- O vacancy with 2 added H atoms near the amorphous SiO<sub>2</sub>/amorphous InGaZnO<sub>4</sub> interface, 0.3 Å from interface 1 on the amorphous SiO<sub>2</sub> side: HSE06 (remark: one site in one model) net spin moment (charge state 0) 0.00 μB